DFT results

LAK on r2SCAN geometries predicts that a Ga atom (bonded to 4 O; 3.11 Å from the defect) at an O vacancy holding two H (charge +2; as one H on metal and a hydroxyl; the missing O was bonded to 3 In and 1 Zn; nearest metals Zn at 1.7 Å, In at 2.2 Å, In at 2.3 Å, In at 2.5 Å and Zn at 3.0 Å) in amorphous InGaZnO₄ (a-InGaZnO₄) (remark: such values missed their lab check; a learned potential made the glass) has a gallium-71 quadrupolar coupling C_Q of -18.6 MHz.